Calculated properties

Compound, System, Method, Minimum Fe–C interatomic distance in charge state +1 [Å], "Distance of the Fe atom from the lattice site, charge +1 [Å]", Minimum Fe–C interatomic distance in charge state 0 [Å], "Distance of the Fe atom from the lattice site, charge 0 [Å]", Minimum Fe–C interatomic distance in charge state -2 [Å], "Distance of the Fe atom from the lattice site, charge -2 [Å]"
4H-silicon carbide, "point defect Fe_Si, on the 2b site with 4 C neighbours at a mean 1.89 Å", HSE06, 1.93, 0.02, 1.97, 0.01, 2.04, 0.01